r2SCAN gives Fe₂Li₂OSe₃ (Pc, #7) a heat of formation of -1.0 eV atom⁻¹.